Computed values

Crystal & Symmetry & Functional & Result \\
\hline
Nb10Si6C & P-31m & r²SCAN & permittivity at 633 nm (ε1) 0.55; permittivity at 633 nm (ε2) 26 \\
CsLaMgBr6 & P-31c & r2SCAN+rVV10 & mean Bader basin volume (Cs) 40.1 Å³; mean Bader basin volume (La) 21.8 Å³; mean Bader basin volume (Mg) 6.0 Å³; mean Bader basin volume (Br) 42.7 Å³ \\
La2Ir3ZnSn4 & P-4m2 & r²SCAN & states at the Fermi level 0.57 per eV per atom \\
Li2TlMnBr6 & R-3 & HSE & theoretical band gap 1.38 eV \\
K2NaPuBr6 & P21/c & r2SCAN+U & net magnetic moment 0.50 μB per atom \\
Ni2Fe3V(PO4)6 & R3 & r2SCAN+U & bulk over shear modulus 2.36; longitudinal sound speed 8.00 km/s; transverse sound speed 4.16 km/s; mean sound speed 4.65 km/s; Debye temperature 608 K; minimum lattice thermal conductivity 1.7 W/(m K) \\
BaMgBiSb & I4/mmm & r2SCAN+rVV10 & electrons per atom (filled shells, Sb 5s) 1.8; band centre from the Fermi level (filled shells, Sb 5s) -8.52 eV; electrons per atom (filled shells, Sb 5p) 3.8; band centre from the Fermi level (filled shells, Sb 5p) -1.76 eV \\
LiNi3Ge & Cmcm & r²SCAN & permittivity at 633 nm (ε1) -6.4; permittivity at 633 nm (ε2) 17 \\